Simulation summary

HSEsol gives Y replacing Hf next to P replacing Si (Y_Hf–P_Si) in hafnon (HfSiO₄) (lowest formation energy configuration for each q) (remark: not checked against measurements) a relaxation volume (charge -2, Fermi level at the valence band top) of 13.3 Å³, a relaxation volume (charge -2, Fermi level at the conduction band bottom) of 6.1 Å³, a slope of the formation energy with tensile biaxial strain in the (001) plane (charge -2, Fermi level at the valence band top) of -194 meV/%, a slope of the formation energy with tensile strain under uniaxial stress along [100] (charge -2, Fermi level at the valence band top, minimum over orientations) of -95 meV/% and a slope of the formation energy with tensile strain under uniaxial stress along [100] (charge -2, Fermi level at the valence band top, maximum over orientations) of -87 meV/%.
r2SCAN meta-GGA gives Ag substituting for Ir at the Σ5 (310)[001] symmetric tilt grain boundary in CsCl-type IrAl (substituting on the most open Ir site, one solute atom per 0.85 nm²) (remark: not checked against measurements) a segregation energy from a substitutional site in bulk IrAl (negative if bound) of -0.81 eV.
LAK on r2SCAN geometries gives an O atom (bonded to 3 In and 1 Ga; 3.34 Å from the defect) at interstitial H (charge +1; as a hydroxyl; nearest metals In at 2.7 Å, In at 2.7 Å, In at 2.7 Å, In at 3.2 Å and In at 3.2 Å) in amorphous In-Ga-Zn-O (In:Ga:Zn = 10:1:1) (remark: such values missed their lab check; a learned potential made the glass; the structure isn't a minimum in HSE06) a quadrupole coupling C_Q of ¹⁷O of -2.60 MHz.
r2SCAN+rVV10 predicts that one HF molecule in amorphous Si₄₄O₆₆ cell representing SiOₓ at x = 1.5 (at one cell's bottleneck, in a ring of 7 Si and 5 O atoms, centred 2.16 Å from the nearest atom of the undisturbed glass, closest contact H to O 1.61 Å) (remark: the glass is a bond-switching model) has a length of the hop over the barrier of 5.7 Å, a largest net move of an atom of the glass in the hop over the barrier of 0.2 Å, a barrier of that single hop from its shallower side (at coarser settings) of 0.48 eV and a barrier of that single hop from its deeper side (at coarser settings) of 0.56 eV.
HISS predicts that Sb on Zn's site in wurtzite ZnO (space group P63mc) (net spin 0 μB at charge +3 and 1 μB at charge +2, in a metastable form at charge +2) (remark: one charge is never the lowest (negative U)) has a mass-weighted displacement ΔQ between the charge states (+3/+2) of 1.76 amu^½ Å and a largest displacement of an atom between the charge states (+3/+2) of 0.20 Å.
harmonic transition-state theory on rev-vdW-DF2 gives cyclo[C(O)CH₂CH₂CHCHCH₂CH₂CH]* → cyclo[C(O)CH₂CH₂CCHCH₂CH₂CH]* + H* on Pt(111) (remark: this method missed its lab check on barriers) a log10 of the forward rate constant in s⁻¹ (200 °C) of 7.4, a log10 of the forward rate constant in s⁻¹ (300 °C) of 8.4, a log10 of the forward rate constant in s⁻¹ (400 °C) of 9.2 and a log10 of the backward rate constant in s⁻¹ (300 °C, per site at unit coverages) of 6.6.
ωB97X-D3(BJ) predicts that the reactant complex of the gas-phase ligand exchange Ti(CH3)Cl3 + Al(N(CH3)2)3 → Ti(N(CH3)2)Cl3 + Al(N(CH3)2)2(CH3) (2S+1 = 1) has a Al-C distance (bond that the reaction forms) of 3.84 Å and a Al-C Mayer bond order (bond that the reaction forms) of 0.00.
PBEsol on r2SCAN geometries gives the recoil ejection of Hf from the surface of bare monoclinic HfO2(-111) (kick 50° from the outward normal at a random open azimuth to the Hf atom, which has 6 Hf-O bonds to the surface and lies 0.91 Å below the highest atom, 1.31 nm² cell at 0 K) (remark: not checked against measurements) a frozen-atom removal energy (to take neutral Hf far away with every atom frozen) of 24.70 eV.
r2SCAN+rVV10//rev-vdW-DF2 gives the reaction CH3CH(CH3)CH3* → CH3CH(CH2)CH3* + H* on Al/Cu-terminated η2-CuAl(001) (axes b < c < a) (remark: not checked against measurements) a reaction energy (each species adsorbed separately) of 0.06 eV.
LAK on r2SCAN geometries gives AlN (space group P63mc) doped with 3.0×10²¹ cm⁻³ Te (6.25% of the N sublattice) (neutral dopants in a periodic supercell, undoped r2SCAN lattice parameters, without SOC) (remark: not checked against measurements; the structure may be peculiar to so small a cell) a calculated mean energy of the second-lowest minority-spin impurity band in the gap (above the valence band edge) of 0.86 eV, a calculated bottom of the second-lowest minority-spin impurity band in the gap (above the valence band edge) of 0.16 eV, a calculated top of the second-lowest minority-spin impurity band in the gap (above the valence band edge) of 1.40 eV, a filling of the second-lowest minority-spin impurity band in the gap of 100 %, a share on Te of the second-lowest minority-spin impurity band in the gap of 46 % and a share on Te's neighbors of the second-lowest minority-spin impurity band in the gap of 12 %.
r2SCAN meta-GGA predicts that an extra O atom in amorphous Ti60Ni40 (in one cell, at the most stable site, with nearby atoms Ti 2.05, Ti 2.07, Ti 2.08, Ti 2.08, Ti 2.20, Ti 2.22 Å away) (remark: a learned potential made the glass) has a Bader charge of O of -1.45 e, a rough partial volume of O of 1.8 Å³, a change in the cell's magnetic moment on adding O of -3.78 μB and a largest displacement of a host atom (one of Ti) of 0.15 Å.
PBEsol (partly with r2SCAN force constants) + T-matrix and Boltzmann transport predicts that Ga replacing C (Ga_C) in 4H-SiC (space group P6₃mc) (4H polytype, C(h) site, neutral charge state, 1 unpaired electron, defect concentration 1×10²⁰ cm⁻³) (remark: the same calculation in r2SCAN missed its lab check; leaves out scattering by the defect's spin or reorientation; rough, as its electronic state depends on the k-points; sensitive to a small gap between the defect's levels) has a mean phonon-defect scattering rate (2 THz) of 2.5 ns⁻¹, a mean phonon-defect scattering rate (3 THz) of 27 ns⁻¹, a mean phonon-defect scattering rate (4 THz) of 420 ns⁻¹, a mean phonon-defect scattering rate (6 THz) of 200 ns⁻¹, a mean phonon-defect scattering rate (8 THz) of 180 ns⁻¹ and a mean phonon-defect scattering rate (12 THz) of 140 ns⁻¹.
r2SCAN meta-GGA gives an added oxygen atom in amorphous Hf₄₁Si₁₁N₄₈ (in one simulation cell, at the energetically most favorable site, 2.05, 2.05 and 2.18 Å from neighboring Hf atoms) (remark: a most stable site has a host atom moved to another place, and a lower one may have been missed; a learned potential made the glass) a vibrational frequency of O in the fixed host (lowest of three modes) of 223 cm⁻¹, a vibrational frequency of O in the fixed host (middle of three modes) of 467 cm⁻¹ and a vibrational frequency of O in the fixed host (highest of three modes) of 577 cm⁻¹.
DD-PBE0 on HSE06 geometries predicts that Al on Y's site next to Ge on Y's site in cubic Y2O3 (space group Ia-3) (charge 0, spin 1/2, on the Y site with 6 O at a mean 2.28 Å and the Y site with 6 O at a mean 2.28 Å, about C1 symmetry, nucleus: Ge with 3 O at 1.82 to 1.89 Å, part of the defect and with the most spin) (remark: this charge is never the stable one) has a quadrupole coupling eQVzz/h of ⁷³Ge of 20.6 MHz and a net spin on the atom (in its Voronoi cell) of 0.500 electrons.
PBEsol on HSE06 geometries gives Hf on Al's site next to N on O's site in α-Al2O3 (space group R-3c) (charge +1, spin 1/2, about C1 symmetry, nucleus: Al with 5 O at 1.81 to 2.04 Å and 1 N at 1.93 Å, 1.93 Å from the atom with the most spin) (remark: the sign means little, as η is near 1) a quadrupole coupling eQVzz/h of ²⁷Al of 4.27 MHz.
HSE06 hybrid DFT predicts that vanadium replacing Ti in anatase TiO₂ (charge -1, spin 1, about C2v symmetry, nucleus: O with 3 Ti at 1.90 to 2.01 Å, 4.28 Å from the atom with the most spin, mean of 2 alike) has an isotropic ¹⁷O hyperfine coupling a of -0.56 MHz, an axial ¹⁷O hyperfine coupling b (A∥ = a + 2b) of 0.12 MHz, a quadrupole coupling eQVzz/h of ¹⁷O of -1.13 MHz, a field-gradient asymmetry η of 0.75 and a net spin on the atom (in its Voronoi cell) of 0.001 electrons.
TASK predicts that an As dangling bond backed by one each of As, Ga and In, with an OH group added, near the interface of Al₂O₃ on As-terminated In₀.₅Ga₀.₅As(001) (in In₀.₅Ga₀.₅As, 1.3 Å from the lower As-terminated In₀.₅Ga₀.₅As(001)/Al₂O₃ interface (no. 2)) (remark: one site in one model; one charge is only metastable; a lower structure may be missing; the passivant doesn't stay bonded at the defect; the defect moves or rebonds away from this site; its depth differs with its charge; the same calculation in HSE06 missed its lab check) has a transition level above valence band of In0.5Ga0.5As (-1/-2) of -0.44 eV.
HSE06//r2SCAN+rVV10 predicts that a β-Si₃N₄(10-10) slab with 3.0 HBr adsorbed per nm² of its initially bare face (cell area 1.32 nm²) (remark: a rebuilt layer, which a real surface needn't reach) has a highest occupied level of the slab's upper half (relative to vacuum) of -6.42 eV and a lowest unoccupied level of the slab's upper half (relative to vacuum) of -2.10 eV.
r2SCAN ΔSCF on r2SCAN+rVV10 geometries predicts that a C atom (bonded to H, 2 C and Ru; one of 5 alike) of intact adsorbed RuCp2 on adsorbate-free Ru (0001) facet (adsorbed at an areal density of 0.99/nm²) (remark: not checked against measurements; partly dissociated, with a bond stretched by over 18%; a charge-transfer final state, so the main line may lie higher) has a core-level C 1s binding-energy shift (relative to C bonded to H, 2 C and Ru in gaseous RuCp2, after adding the adsorbate-free surface's work function) of -0.21 eV and a final-state (screening) part of the C 1s shift (relative to C bonded to H, 2 C and Ru in gaseous RuCp2, after adding the adsorbate-free surface's work function) of -2.32 eV.
rev-vdW-DF2 predicts that an ordered monolayer of the thiol C4H10S (R-SH → RS* + ½ H2, R = butyl) on uncoated NiAl(110) substrate (grafting density 3.46 molecules/nm², 2 per simulation cell) has a number of gauche bonds in the tails of 0 per cell, a mean number of bonds to the surface of 3 per molecule, a mean bond length from the molecule's S to the surface's Ni of 2.26 Å and a mean bond length from the molecule's S to the surface's Al of 2.46 Å.
r2SCAN on r2SCAN+rVV10 geometries gives a C atom (in CH3Cl3W; bonded to 3 H and W) of the adsorbed product of the step O-WCl4* + AlMe3 → O-WMeCl3* + AlMe2Cl (earlier: WCl5 binds at O-H and loses Cl as HCl) on α-cristobalite SiO2(101) with 4.9 single silanols per nm² (coverage 0.61 per nm²) (remark: the product may have lower forms) a Bader charge of C (ground state) of -0.39 e, a Bader charge of C (with the core hole, counting its charge) of -1.20 e and an adsorbate's gain of Bader electrons with the core hole (which overstates the charge transfer) of 0.16.
r2SCAN meta-GGA predicts that InGaZnO4 (R3m) with Se on 1.56% of the O sites (7.7×10²⁰ cm⁻³) (crystal with Ga and Zn in separate layers, periodic array of neutral dopants, site beside 1 Ga and 3 Zn, at the undoped r2SCAN lattice, site symmetry 3m) (remark: not checked against measurements; another form is close in energy, and other methods may prefer it) has a lattice strain along c if the cell were freed of 0.667 %, a lattice strain perpendicular to c if the cell were freed of 0.250 %, a linear lattice strain per dopant density of 5.08 Å³ and a calculated change in the band gap from the dopants' lattice strain alone of -0.052 eV.
r2SCAN+rVV10 predicts that the reaction AsH2C(CH3)3(g) → AsHC(CH3)3* + H* (dissociative adsorption; AsHC(CH3)3 goes to the Ga atom and H to the As atom) at two bonded surface atoms (bare Ga and bare As) on clean GaAs(111)A-(2×2) surface (surface supercell of 1.66 nm²) has a length of the new As-Ga bond in the product of 2.43 Å and a length of the new H-As bond in the product of 1.51 Å.
HSE06 hybrid DFT predicts that S replacing N next to Ga replacing Al (S_N–Ga_Al) in wurtzite AlN (space group P6₃mc) (charge 0, spin 1/2, about Cs symmetry, nucleus: Al with 4 N at 1.87 to 1.90 Å, 4.93 Å from the atom with the most spin, mean of 2 alike) (remark: the isotropic part lacks core polarization) has a principal ²⁷Al hyperfine value (smallest in size) of 30.5 MHz, a principal ²⁷Al hyperfine value (middle in size) of 30.6 MHz and a principal ²⁷Al hyperfine value (largest in size) of 34.4 MHz.